Calculated properties

According to r2SCAN+rVV10, a shorted capacitor of wurtzite ZnO (0001) between Ta(110) electrodes (8 cation planes thick, bcc Ta strained to fit the film, single domain) (remark: this method missed its lab check; an electrode reconstructed; an interface reacted; a band edge is near the Fermi level in r2SCAN+rVV10, so carriers may spill into the film; includes any change in the interface's bonding) has a change in the interfacial barrier E_C − E_F on ferroelectric switching (P away from minus toward the electrode) of -0.64 eV and an effective electrode screening length (λ_eff) of -0.032 angstrom.